Computed values

[PBEsol] rutile WO₂ (P4₂/mnm), under biaxial strain of -1.2% in the (001) plane (remark: doubtful): DOS within ~0.2 eV of EF = 0.266 states/eV per atom
[PBEsol] MgVPCl (P4/mmm) (remark: doubtful: it includes the strain energy of another functional's geometry): ΔHf = -0.46 eV per atom
[PBEsol] AgCu2Al3 (P4/mmm): atomic volume = 14.1 Å^3/atom
[PBE] Ba₂ZnBi₂ (Ibam), under biaxial strain of -1.5% in the (010) plane: total energy per atom referenced to zero strain = 3.682 meV atom⁻¹, mean in-plane stress (negative in compression) = -1.039 GPa
[r2SCAN+rVV10] Ba₄SrZr₅O₁₅ (Cmmm) (remark: doubtful): harmonic mean of the directional hole effective masses = 1.285 mₑ
[r2SCAN] K3VO3 (P213): net spin moment = 0.00 μ_B/atom
[PBEsol] VHfAs2Cl2 (P2/m), at 0.5 GPa: DOS within ~0.2 eV of EF = 0.458 states/eV per atom, degree of spin polarisation around EF = 31.22 %, largest single-site spin moment (m_max) = 1.318 μB
[PBEsol] Li₂NF (P-6m2): atomic volume = 8.8 Å^3/atom
[r2SCAN] KTaO₃ (R3m): average electron effective mass = 0.43 mₑ; vs experiment: KTaO3 (perovskite, Pm-3m): electron mass = 0.8 m_e (density-of-states, Seebeck coefficient)
[PBE] W2MoS6O3 (Cmmm), at 3 GPa: atomic volume = 22.5 Å^3/atom
[r2SCAN] Ba₃HfZr₂O₉ (P4/mmm): atomic volume = 14.7 Å^3/atom
[HSE03] layered Li2MnO3 (C2/m), +1.6% uniaxial strain along [010]: net spin moment = 0.00 μ_B/atom